r²SCAN shifted to the HSE06 gap predicts that monoclinic rubidium zirconium tungsten oxide (Rb₂ZrW₃O₁₂) (space group C2) has a b-axis refractive index at 589 nm of 2.00, a refractive index n for 589 nm light polarised at 54° to the c axis of 2.06 and a refractive index at 589 nm for light polarized at 19° to a of 2.11.